Pt3Pd3GeSi2 (Amm2), -1.2% biaxial strain in the (001) plane / rSCAN / cell volume per atom: 15 A^3/atom
Pb2SeSO6 (Pm) / DFT (PBEsol) / a-axis lattice constant: 4.501 Å / cell length b: 5.404 Å / unit-cell parameter c: 6.440 Å / volumetric mass density: 6.869 g/cm^3 / average nearest-neighbour interatomic distance: 1.811 Å / β (conventional cell): 106.5 degrees
ordered W0.5Mo0.5Se2, sheet / HSEsol (remark: doubtful: the step to a band edge, which was taken from another method's bands, may not hold here) / calculated smallest valence-to-conduction band gap at the same k-point: 0.463 eV
ZrTa2WC4 (Cmmm) / WC / cell volume per atom: 11 A^3/atom
AlBN2 (P-62m), at 2 GPa / rev-vdW-DF2 / a-axis lattice constant: 4.885 Å / unit-cell parameter c: 6.134 Å / volumetric mass density: 2.586 g/cm^3 / average nearest-neighbour interatomic distance: 1.553 Å / shortest Al–X distance (X in the first shell): 1.743 Å / longest Al bond length in the first coordination shell: 1.872 Å
MgCd2ZnS4 (Pm), +2.4% biaxial strain in the (001) plane, other dimensions held / DFT (PBEsol) / static relative permittivity: 9
W3Ge2Si4 (Cm) / PET-OMAD-S (machine-learned potential) / cell volume per atom: 14 A^3/atom
CuInOS (R3m) / optB88-vdW / density of electronic states g(E) within roughly 0.2 eV on either side of the Fermi level: 0.247 states/eV per atom / average v_F: 3.432 10⁵ m/s
TiIr3O8 (P2/m), +1% uniaxial strain along [001] / DFT (r2SCAN) / density of electronic states g(E) within roughly 0.4 eV on either side of the Fermi level: 0.393 states/eV per atom
SnSSe, sheet / HSE03 / calculated smallest valence-to-conduction band gap at the same k-point: 1.730 eV
VSn2S6 (P-3m1), -2% uniaxial strain along [11-20] / PBE+D3(BJ) / a-axis lattice constant: 3.541 Å / unit-cell parameter c: 17.11 Å / volumetric mass density: 4.348 g/cm^3 / average nearest-neighbour interatomic distance: 2.495 Å / shortest S–X distance (X in the first shell): 2.410 Å / longest S bond length in the first coordination shell: 2.556 Å
InAlPSb (P3m1) / MACE-MPA-0 (machine-learned potential) / C44: 20.87 GPa / ν_VRH: 0.336 / empirically predicted hardness H_V: 3.266 GPa / longitudinal sound velocity v_l (polycrystalline): 4.443 km s⁻¹ / transverse acoustic velocity v_T in polycrystalline form: 2.207 km s⁻¹ / Debye characteristic temperature from elastic data: 244.2 K
ordered Mg0.25Zn0.75O (Amm2), -1.2% biaxial strain in the (010) plane / DFT (PBEsol) / average electron effective mass: 0.22 mₑ
K2NiO2 (I4/mmm), -2.4% biaxial strain in the (001) plane / DFT (PBEsol) (remark: without LO-TO splitting) / highest Γ-point phonon frequency: 827 cm-1
ordered CdSe0.25S0.75 (P-43m) / r²SCAN+D4 / cell volume per atom: 26 A^3/atom
Na3Ta2NbO9 (P-3m1) / DFT (PBE) / cell volume per atom: 13 A^3/atom
LaLuAl2O6 (I-42m), +1% uniaxial strain along [110] / r²SCAN+rVV10 / average electron effective mass: 0.71 mₑ
Ge2Sb2S2Te3 (Cm), at 6 GPa / PBE0@PBE (remark: doubtful: the step to a band edge, which was taken from another method's bands, may not hold here) / calculated smallest valence-to-conduction band gap at the same k-point: 0.972 eV
WCu5 (P6322) / DFT (PBEsol) / a-axis lattice constant: 4.451 Å / unit-cell parameter c: 8.540 Å / volumetric mass density: 11.37 g/cm^3 / average nearest-neighbour interatomic distance: 2.556 Å / shortest Cu–X distance (X in the first shell): 2.542 Å / longest Cu bond length in the first coordination shell: 2.604 Å
HfSnS3Se (P3m1), +2.4% uniaxial strain along [1-100] / rev-vdW-DF2 / average electron effective mass: 0.47 mₑ
ordered Sb0.5As1.5Ga (Imm2) / DFT (r2SCAN) / calculated electronic band gap: 0.0 eV
Al12Sb3PAs8 (Cm) / PBE0@PBE / calculated smallest valence-to-conduction band gap at the same k-point: 2.760 eV
Re3Mn3In2C2 (Pmmm) / PET-OMat-S (machine-learned potential) (remark: not the ground state) / compression modulus: 152 GPa
GeSb2S4 (R3m), -1% uniaxial strain along [0001] / r²SCAN+rVV10 (remark: doubtful: the gap is so narrow that the bands may be inverted) / direction-averaged hole mass m_h (harmonic mean): 1.575 mₑ